Simulation summary

RPBE predicts that an interfacial Si dangling bond (O₂Si back-bonds) at the Si(111)/SiO<sub>2</sub> interface (1.4 Å into the amorphous SiO2 from interface 1, total charge 0, reaction: Si-H + HF → Si-F + H2) (remark: one path at one site in one model; not checked against measurements) has an initial-state energy relative to the isolated neutral passivated site and gas-phase HF of 0.32 eV, a transition-state energy relative to the isolated neutral passivated site and gas-phase HF of 1.29 eV and a ΔE(∞), reactants and products each at infinite separation of -1.22 eV.